Computed values

Task: estimate the AM05 result for CuPd2V [I-4m2].
Answer: E_form -0.16 eV/atom